{"formula": "orthorhombic LiLaPbP2", "sg": "Pmmm", "xc": "PBE+D3(BJ)", "DOS within ~0.2 eV of E_F [states/eV per atom]": 0.297}
{"formula": "trigonal Hf3Ta2", "sg": "P3m1", "xc": "PBEsol", "DOS within ~0.2 eV of E_F [states/eV per atom]": 1.352}
{"formula": "tetragonal In2AsBi", "sg": "P-4m2", "xc": "LDA", "DOS within ~0.2 eV of E_F [states/eV per atom]": 0.410, "mean Fermi velocity ⟨v_F⟩ [10⁵ m/s]": 9.878}
{"formula": "Ru3Ni2", "sg": "P4/mmm", "xc": "revTPSS", "DOS within ~0.2 eV of E_F [states/eV per atom]": 1.350}